Computed values

| Compound | Case | Theory | Remark | Ea (relative to the adsorbed state) [eV] | ΔETS with reactants at infinite separation as reference [eV] | Reverse activation barrier measured from the adsorbed final state [eV] | Energetic span of the reaction path, desorption included (largest rise from any state to a later one) [eV] |
|---|---|---|---|---|---|---|---|
| hydroxylated (101) surface of α-cristobalite SiO2, 4.9 OH nm⁻², all single silanols | reaction O-Cu(hfac)* + H2O → O-Cu(OH)* + Hhfac (co-reactant's ligand exchange; following O-H* + Cu(hfac)2 → O-Cu(hfac)* + Hhfac; the grafted Cu is bonded to one O of the surface), cell cross-section 1.63 nm² parallel to the surface | HSE06-D3(BJ)//r²SCAN+rVV10 | r2SCAN+rVV10 missed its lab check on barriers; a higher saddle may lie on the way | 1.39 | 0.40 | 0.05 | 1.84 |